Calculated properties

DFT-r2SCAN predicts that CaRhSn (P-62m) has a plasma frequency of 3.37 eV, a Fermi velocity v_F (rms) of 4.42 ×10⁵ m/s, a resistivity–mean free path product (ρλ) of 22.0 ×10⁻¹⁶ Ω m², a smallest principal plasma frequency of 2.43 eV, a maximum Drude plasma frequency of 3.75 eV and a ρ × λ (best axis) of 19.5 ×10⁻¹⁶ Ω m².
DFT-r2SCAN gives KB₅O₉H₂ (P2₁/c, No. 14) an energy above hull (E_hull) of 0.0 meV per atom, a cohesive energy (E_coh) of 5.98 eV/atom and a mass per unit volume of 2.13 g/cm³.